DFT results

Within r2SCAN meta-GGA, NaPt(SO4)2 (space group C2/m) is found to have a mean spins with what they induce (Pt) of 1 μB.

Within r2SCAN meta-GGA, CoIrGaAl intermetallic (space group #99) is found to have a magnetisation of 0.10 T and a spin polarisation at Fermi level of 39 %.

Within r2SCAN meta-GGA, Ca<sub>3</sub>YPd<sub>8</sub> intermetallic (space group #160) is found to have a mean Bader basin volume (Ca) of 13.5 Å³, a mean Bader basin volume (Y) of 16.0 Å³ and a mean Bader basin volume (Pd) of 21.1 Å³.

gold thallium antimonide (AuTlSb) (space group #33) was studied in r2SCAN+rVV10, where its states at the Fermi level equals 0.18 per eV per atom.

Sr<sub>3</sub>(BO<sub>3</sub>)P (space group #194) was studied in r2SCAN meta-GGA, where its mean electron mass equals 0.38 m_e.

copper tantalum fluoride (CuTaF<sub>6</sub>) (space group #87) was studied in r2SCAN meta-GGA, where its energy of formation equals -2.9 eV/atom.

Ca<sub>6</sub>RhAg<sub>5</sub> intermetallic (space group #65) was studied in r2SCAN meta-GGA, where its width of hyperbolic range equals 0.00 eV and its mean interband ε2 from 800 to 2500 nm equals 21.

Within r2SCAN shifted to the HSE06 gap, Nd2ThS5 (space group Pnma) is found to have a refractive index at long wavelengths of 2.66, an electronic permittivity of 7.06, a refractive index at 589 nm of 2.84, a birefringence at long wavelengths of 0.039, a birefringence at 589 nm of 0.052 and an onset of direct absorption at 1 per μm of 2.71 eV.

Within r2SCAN meta-GGA, palladium platinum arsenide (PdPt<sub>3</sub>As) (space group #63) is found to have a resistivity times mean free path along worst axis of 12.9 ×10⁻¹⁶ Ω m².

gadolinium gold germanide (Gd<sub>2</sub>AuGe) (space group #38) was studied in r2SCAN meta-GGA, where its electrons per atom (filled shells, Ge 4s) equals 1.4, its band centre from the Fermi level (filled shells, Ge 4s) equals -8.35 eV, its electrons per atom (filled shells, Ge 4p) equals 3.2 and its band centre from the Fermi level (filled shells, Ge 4p) equals -2.02 eV.

Na4LiCl5 (space group C2/m) was studied in r2SCAN meta-GGA, where its electrons per atom (filled shells, Cl 3p) equals 5.8 and its band centre from the valence band top (filled shells, Cl 3p) equals -0.87 eV.

Within r2SCAN meta-GGA, silver aluminum sulfide (AgAlS<sub>2</sub>) (space group #156) is found to have a mean Bader charge (Ag) of 0.44 e, a mean Bader charge (Al) of 2.36 e and a mean Bader charge (S) of -1.40 e.